DFT results

YScP<sub>2</sub>O<sub>8</sub> [I-4m2, tetragonal] was studied in GGA-PBEsol, where its longitudinal sound speed in the polycrystalline material equals 7.870 km/s, its shear sound speed (polycrystalline) equals 4.217 km/s and its elastic Debye temperature θ<sub>D</sub> equals 626.9 K. CdIn2 [Fm-3m] was studied in PET-OMAD-S (machine-learned potential), where its longitudinal sound speed in the polycrystalline material equals 2.524 km/s, its shear sound speed (polycrystalline) equals 0.823 km/s and its elastic Debye temperature θ<sub>D</sub> equals 93.50 K.